## Mn substituting for Ti at the coincidence interface of C54 TiSi2(001) with Ti-terminated TiN(111), a single solute atom per 1.38 nm², 7:19 in-plane cell ratio, misoriented by 4.2°, TiN strained -3.1%/-3.6%, shortest axis taken as a and longest as c
r2SCAN meta-GGA results
remark: not checked against measurements; an idealized interface, with no sites tried inside the TiN; the host has moments that may be an artifact; the interface was relaxed in a higher electronic state; the conductor would break within itself first
free-surface segregation energy from a substitutional site in bulk TiSi2 (negative if bound), solute on the TiSi2 fracture surface: -1.00 eV